- Sr6Ca2ScO9 (P-31m): DFT-r2SCAN incompressibility 106 GPa
- D1a WNi$_4$: DFT-r2SCAN incompressibility 263 GPa
- cubic Ca₄AuTe₃ (Pm3̄m): DFT-r2SCAN incompressibility 39 GPa
- Sc$_4$AsSe$_3$ (#139): DFT-r2SCAN incompressibility 88 GPa
- TbScSe$_2$ (#12): DFT-r2SCAN incompressibility 87 GPa
- CuGa$_3$As$_2$Te$_2$ (#115): r2SCAN+rVV10 incompressibility 66 GPa
- Ba$_4$Cu$_3$O$_7$ (#65): r2SCAN+U incompressibility 90 GPa
- Cs4Ta2S11 (Pca21): r2SCAN+rVV10 incompressibility 19 GPa